With PBE0-D3(BJ)/SMD//B3LYP-D4, we obtain for the aq. reaction producing H2SO4 + Si(GeH3)3(OGeH3) from S(O)2(OH)(OOH) + Si(GeH3)4 (pure water as a continuum only, non-dissociated solutes at 1 mol/L) (remark: checked against only a few measurements) a Gibbs energy of reaction at 25 °C of -399.6 kJ/mol.
Calculations on the reaction in water with reactants H3PO4 and Ge(OH)2(OGeH3)2 and products P(O)(OH)2(OGe(OH)2(OGeH3)) and GeH3(OH) (pure water as a continuum only, non-dissociated solutes at 1 mol/L) with PBE0-D3(BJ)/SMD//B3LYP-D4 (remark: checked against only a few measurements) yield a Gibbs energy of reaction at 25 °C of -2.8 kJ/mol.
With PBE0-D3(BJ)/SMD//B3LYP-D4, we obtain for the aqueous reaction Cl2 + SiH(OSiH3)3 → HCl + SiCl(OSiH3)3 (undissociated molecules at 1 mol/L in pure water, no explicit solvent) (remark: checked against only a few measurements) a Gibbs energy of reaction at 25 °C of -284.6 kJ/mol.
With DLPNO-CCSD(T)/CBS//B3LYP-D4 plus ωB97M-V/SMD solvation, we obtain for the aq. reaction producing GeH(ONH2)(SiH3)2 + SiH4 from NH2OH + GeH(SiH3)3 (pure water as a continuum only, non-dissociated solutes at 1 mol/L) (remark: checked against only a few measurements) a Gibbs energy of reaction at 25 °C of 17.2 kJ/mol.